bare Al(111) surface, Ru atom (bonded to 4 O) of intact adsorbed RuO4, coverage 0.91 per nm² / r2SCAN ΔSCF on r2SCAN+rVV10 geometries (remark: not checked against measurements; at best metastable, as a reacted form is lower; less sure for a transition metal in a compound) / XPS chemical shift of Ru 3d5/2 vs. Ru bonded to 4 O in RuO4(g) (adsorbate-free surface work function added): -9.59 eV / Ru 3d5/2 binding-energy shift excluding final-state relaxation, with the pre-adsorption surface work function added (reference: Ru bonded to 4 O in gas-phase RuO4): -5.38 eV / final-state (FS) term of the Ru 3d5/2 CLS (ref. Ru bound to 4 O in RuO4 gas, adsorbate-free surface WF added): -4.21 eV